First-principles data

DD-RSH-CAM with spin-orbit coupling run on In₂Ga₄O₉ (C2/m, #12) finished: calculated DD-RSH-CAM E_g(min. direct) − E_g(fundamental) = 0.02 eV
DD-RSH-CAM with spin-orbit coupling run on ZnAl₂GeN₄ (Pmn2₁, #31) finished: calculated DD-RSH-CAM E_g(min. direct) − E_g(fundamental) = 0.00 eV
DD-RSH-CAM with spin-orbit coupling run on Na₄AgCl₅ (I4/m, #87) finished: calculated DD-RSH-CAM E_g(min. direct) − E_g(fundamental) = 0.72 eV
DD-RSH-CAM with spin-orbit coupling run on zinc-blende GaAs (F-43m) finished: calculated DD-RSH-CAM E_g(min. direct) − E_g(fundamental) = 0.00 eV